Computed values

Formula; Space group; Case; Functional; Result
rhombohedral Bi2Sn3Sb6; No. 160; -; GGA-PBEsol; heat of formation -0.01 eV atom⁻¹
Pd2AgCu3; I4/mmm; I4/mmm order with 67% unlike pairs; MACE-MPA-0 (machine-learned potential); compression modulus 129 GPa
rhombohedral Cs3K2AgSb2; No. 166; -2.4% biaxial strain in the (10-10) plane; r²SCAN; average electron effective mass 0.22 m0
monoclinic VSn2S6; No. 12; -; rVV10; heat of formation -0.58 eV atom⁻¹
tetragonal ZrGeO4 (zirconium orthogermanate); No. 141; -; HSE; calculated band gap 6.36 eV
orthorhombic AgC6F5 ((pentafluorophenyl)silver(I)); No. 63; +1.12% shear strain between [001] and [100]; PBE0; calculated min. direct gap 5.425 eV
B2 VRu; Pm-3m; started as CsCl type; mBEEF; heat of formation -0.31 eV atom⁻¹
hexagonal Cs2AgAuTe2; No. 187; -; r²SCAN; "arithmetic mean of the Voigt and Reuss shear moduli 14.12 GPa; Hill Young's modulus EH 36.19 GPa; c11 62.60 GPa; c12 33.29 GPa; c13 11.20 GPa; c33 33.75 GPa"
triclinic C6H2B2Cl2Se4; No. 2; -1% biaxial strain in the (001) plane; r2SCAN+D3(BJ); largest Se–ligand distance in the first coordination shell 1.927 Å
monoclinic Mg5MnS6; No. 12; -; optB88-vdW; total magnetic moment per atom 0.42 μB/atom
tetragonal Co2Ni9As; No. 123; -2.4% biaxial strain in the (001) plane, other dimensions held; CHGNet 0.3.0 (machine-learned potential); "E_strain 15.22 meV atom⁻¹; mean in-plane stress σ∥ (positive = tensile) -9.918 GPa"
tetragonal IrRhGa4; No. 123; -; r²SCAN; "volumetric mass density 9.453 g/cm3; average nearest-neighbor distance ⟨dNN⟩ 2.536 Å; length of lattice vector a 4.162 Å; unit-cell edge length c 5.820 Å; average nearest-neighbor distance at the 4-coordinate Ga site 2.539 Å"
rhombohedral Cd5Hg2Te7; No. 160; -; Stillinger-Weber (force field); atomic volume 33.9 A^3/atom
trigonal Hf3PtSe8; No. 164; -; HSE06+D3(BJ); calculated band gap 0.82 eV
trigonal Co3Pt2; No. 164; -; PBEsol+SOC; total magnetic moment per atom 1.08 μB/atom
Ba3Zn4Ge2; C2/m; -; GGA-PBEsol; atomic volume 26.8 A^3/atom
cubic Cu3Ag; No. 221; on the lattice of Pt3Ag; r²SCAN; "electronic density of states near the Fermi level (within about 0.2 eV) 0.353 states/eV per atom; average Fermi velocity 9.556 10⁵ m/s"
monoclinic Ni8Sn3; No. 12; -; SevenNet-0 (machine-learned potential); atomic volume 13.2 A^3/atom
NiPd3InBi; P3m1; on the lattice of NiCu3InBi; DFT-LDA; calculated band gap 0.00 eV
V2Pd3Pt3; Fmmm; -; WC; "electronic density of states near the Fermi level (within about 0.2 eV) 1.144 states/eV per atom; degree of spin polarisation around EF 80.83 %; largest atomic spin magnetic moment 1.342 μ_B"
CuAlSTe; Pmm2; -; MACE-MPA-0 (machine-learned potential); atomic volume 23.2 A^3/atom
tetragonal Nb3TaRu4; No. 123; -; r²SCAN; "electronic density of states near the Fermi level (within about 0.2 eV) 0.832 states/eV per atom; arithmetic mean of the Voigt and Reuss shear moduli 81.52 GPa; Hill Young's modulus EH 219.9 GPa; c11 421.1 GPa; c12 138.4 GPa; c13 175.5 GPa"
tetragonal Pd5Ag2Se; No. 107; on the lattice of Pd5Ag2Te; PET-OMat-S (machine-learned potential); "arithmetic mean of the Voigt and Reuss shear moduli 19.80 GPa; Hill Young's modulus EH 55.54 GPa; c11 98.64 GPa; c12 89.73 GPa; c13 87.17 GPa; c33 144.1 GPa"
tetragonal FeRhPdMn; No. 119; -; PBEsol+DMFT; calculated band gap 0.00 eV